First-principles data

| Crystal | Method | Energy change on moving from the terrace to the foot of the step [eV] |
|---|---|---|
| single Zn adatom at an A-type step on Zn(0001) | DFT-PBEsol | -0.854 |